Within r2SCAN, rhombohedral Ni2As3 (space group R-3c) is found to have an interband ε2 (0.5 eV) of 43, an interband ε2 (0.75 eV) of 62, an interband ε2 (1 eV) of 61, an interband ε2 (1.25 eV) of 39, an interband ε2 (1.5 eV) of 36 and an interband ε2 (2 eV) of 27.
tetragonal LaY4Rh5 (space group P4/mmm) was studied in r2SCAN, where its interband ε2 (0.5 eV) equals 73, its interband ε2 (0.75 eV) equals 44, its interband ε2 (1 eV) equals 33, its interband ε2 (1.25 eV) equals 23, its interband ε2 (1.5 eV) equals 16 and its interband ε2 (2 eV) equals 10.
Within r2SCAN, ZnSe (space group Fm-3m) is found to have an interband ε2 (3 eV) of 7.9 and an interband ε2 (5 eV) of 10.
orthorhombic LaAgAl2 (space group Cmcm) was studied in r2SCAN, where its interband ε2 (0.5 eV) equals 49, its interband ε2 (0.75 eV) equals 24, its interband ε2 (1 eV) equals 21, its interband ε2 (1.25 eV) equals 21, its interband ε2 (1.5 eV) equals 18 and its interband ε2 (2 eV) equals 16.
Within r2SCAN+rVV10, La4Te3S (space group Cmmm) is found to have an interband ε2 (3 eV) of 3.6 and an interband ε2 (5 eV) of 8.0.
rhombohedral YAu4Zn3 (space group R-3m) was studied in r2SCAN, where its interband ε2 (3 eV) equals 7.7 and its interband ε2 (5 eV) equals 6.1.
tetragonal TiCr2Mn3 (space group P4/mmm) was studied in r2SCAN, where its interband ε2 (3 eV) equals 16 and its interband ε2 (5 eV) equals 10.
tetragonal Zr12ZnAl3 (space group P4/mmm) was studied in r2SCAN, where its interband ε2 (3 eV) equals 15 and its interband ε2 (5 eV) equals 6.1.
Within r2SCAN, tetragonal Pd9Au2In (space group P4/mmm) is found to have an interband ε2 (3 eV) of 9.6 and an interband ε2 (5 eV) of 5.1.
Within r2SCAN, tetragonal Ta3RhIr2 (space group P4/mmm) is found to have an interband ε2 (0.5 eV) of 40, an interband ε2 (0.75 eV) of 21, an interband ε2 (1 eV) of 13, an interband ε2 (1.25 eV) of 8.6, an interband ε2 (1.5 eV) of 8.9 and an interband ε2 (2 eV) of 18.
Within r2SCAN, tetragonal EuNi2As2 (space group I4/mmm) is found to have an interband ε2 (3 eV) of 7.0 and an interband ε2 (5 eV) of 7.8.
Hf4IrAs (space group P4/mcc) was studied in r2SCAN, where its interband ε2 (3 eV) equals 12 and its interband ε2 (5 eV) equals 12.